Calculated properties

## ordered SrBr$_{1.6}$Cl$_{0.4}$ (P4/n)
r2SCAN+rVV10 results
one-dimensional rms displacement of Sr atoms at 298 K: 0.120 Å
one-dimensional rms displacement of Br atoms at 298 K: 0.130 Å
one-dimensional rms displacement of Cl atoms at 298 K: 0.119 Å

## MgMnMo$_2$N$_4$ (P2/c)
r2SCAN meta-GGA results
one-dimensional rms displacement of Mg atoms at 298 K: 0.062 Å
one-dimensional rms displacement of Mn atoms at 298 K: 0.076 Å
one-dimensional rms displacement of Mo atoms at 298 K: 0.041 Å
one-dimensional rms displacement of N atoms at 298 K: 0.058 Å

## Ba$_4$In$_2$Se$_5$Te$_2$ (P4/mbm)
r2SCAN+rVV10 results
one-dimensional rms displacement of Ba atoms at 298 K: 0.115 Å
one-dimensional rms displacement of In atoms at 298 K: 0.113 Å
one-dimensional rms displacement of Te atoms at 298 K: 0.121 Å
one-dimensional rms displacement of Se atoms at 298 K: 0.116 Å

## Co$_3$Ga$_2$Y (P6/mmm)
r2SCAN meta-GGA results
one-dimensional rms displacement of Y atoms at 298 K: 0.086 Å
one-dimensional rms displacement of Co atoms at 298 K: 0.078 Å
one-dimensional rms displacement of Ga atoms at 298 K: 0.080 Å